Computed values

We ran ωB97M-V/SMD//B3LYP-D4 with no outer waters on aqueous-phase [Ce(C₃H₂O₄)₂(H₂O)₄]− (square antiprismatic, doublet, ligand bound by 4 carboxyl O; ligand, in any protonation state: malonate) and found that its intrinsic atomic orbital charge on Ce is 1.39 e, its mean intrinsic atomic orbital charge per malonate ligand is -1.46 e, its mean intrinsic atomic orbital charge per water ligand is 0.13 e, its intrinsic atomic orbital charge on the most positive H is 0.426 e and its spin population on Ce is 1.00. When aqueous [Ce(C2H4O7P2)(H2O)4]⁻ (roughly pentagonal bipyramidal, doublet, ligand bound by 3 phosphoryl O, protonated at alcohol O; ligand, in any protonation state: 1-hydroxyethane-1,1-diphosphonate) is calculated with ωB97M-V/SMD//B3LYP-D4 with no outer waters, the intrinsic atomic orbital charge on Ce is 1.49 e, the intrinsic atomic orbital charge on the 1-hydroxyethane-1,1-diphosphonate ligand is -2.97 e, the mean intrinsic atomic orbital charge per water ligand is 0.12 e, the intrinsic atomic orbital charge on the most positive H is 0.429 e and the spin population on Ce is 1.01.